First-principles data

TASK predicts that an O vacancy near the interface of amorphous Al2O3 on monolayer WSe2 (z = 1.7 Å into amorphous Al2O3, with z = 0 at interface 1) (remark: one site in one model; shallow levels aren't counted; a lower structure may be missing) has a lowest-energy charge state when the Fermi level lies at the monolayer WSe2 valence-band edge of 2 e and an energetically favored charge state for a Fermi energy at the bottom of the conduction band of single-layer WSe2 of 0.00 e.